Simulation summary

CuMnSe$_{4}$Sn (space group Imma) was studied in HSE06, where its density of states within about 0.4 eV of the Fermi level equals 0.194 states/eV per atom, its spin polarisation near the Fermi level equals 63.03 % and its largest spin moment on one atom equals 4.041 μB.